Computed values

1. rocksalt-structured GaN with 8.33% of its cation sites taken by Zn and 8.33% by Si, stress-free, Ga<sub>40</sub>Zn<sub>4</sub>Si<sub>4</sub>N<sub>48</sub> SQS supercell, one configuration: r2SCAN+rVV10 (remark: not checked against measurements) unit-cell edge length a 4.195 angstrom
2. AlN, P-for-N substitution, charge +3, spin 1/2, about C1 symmetry, nucleus: Al with 4 N at 1.87 to 1.91 Å, 4.97 Å from the atom with the most spin: PBEsol on HSE06 geometries (remark: a lower, rearranged state exists) ²⁷Al C<sub>Q</sub> -3.58 MHz, integrated spin magnetization in the atom's Voronoi volume 0.008 electrons